Calculated properties

compound, space group, system, functional, remark, calculated widest gap near the Fermi level [eV], measured
O6 Ta2 Zn1, P4₂/mnm, "rhenium at the tantalum position (Re(Ta)), 1 of 8 replaced", HSE06, doubtful, 1.341, undoped O6 Ta2 Zn1 (Pbcn): band gap = 4.36 eV